Simulation summary

Q: What does r²SCAN give for Ni-for-Si substitution at the (112)[1-10] symmetric tilt grain boundary in MoSi₂ with the C11b structure (most stable site, one solute atom per 0.82 nm²)?
A: The minimum Ni-Si distance from the solute is 2.16 Å, the minimum Ni-Mo distance from the solute is 2.56 Å, the net atomic charge of the Ni solute (Bader) is -0.76 e, the μ_Hirshfeld(Ni solute) is 0.00 μB and the V_Vor(Ni solute) is 13.7 Å^3.